1. Cs2NiMnCl6 (space group P4/mmm): r2SCAN linear response, Monte Carlo Néel temperature from linear-response theory 266 K
2. SrCaCo<sub>2</sub>O<sub>5</sub> (space group #47): r2SCAN linear response, Monte Carlo Néel temperature from linear-response theory 714 K
3. CaVHO2 (space group P4/mmm), transition: Néel: PBE+U linear response, Monte Carlo Néel temperature from linear-response theory 429 K
4. CsMnCl<sub>4</sub> (space group #127), transition: Néel: r2SCAN linear response, Monte Carlo Néel temperature from linear-response theory 267 K
5. SrReO<sub>3</sub> (space group #62): r2SCAN linear response, Monte Carlo Néel temperature from linear-response theory 1073 K
6. scheelite-type KOsO<sub>4</sub>, transition: Néel: r2SCAN linear response, Monte Carlo Néel temperature from linear-response theory 29 K
7. MgMn<sub>4</sub>Te<sub>5</sub> (space group #63), transition: Néel: r2SCAN linear response, Monte Carlo Néel temperature from linear-response theory 302 K
8. KPdF<sub>3</sub> (space group #221): r2SCAN linear response, Monte Carlo Néel temperature from linear-response theory 818 K